Compound; Space group; Functional; ⟨q_Bader⟩(Fr) [e]; ⟨q_Bader⟩(Cu) [e]; ⟨q_Bader⟩(Ta) [e]; ⟨q_Bader⟩(S) [e]
Fr2CuTaS4; Fddd; r²SCAN+rVV10; 0.84; 0.46; 2.00; -1.04